DFT results

With r²SCAN, we obtain for the O 1s XPS peak of calcio-olivine (C2S) (reference: IrO2, in space group 136) a core-level binding energy referenced to the VBM of 528.40 eV, a chemical shift of the core level of -1.60 eV, a core-level shift excluding final-state screening of -4.15 eV and a final-state contribution to the core-level shift of 2.56 eV.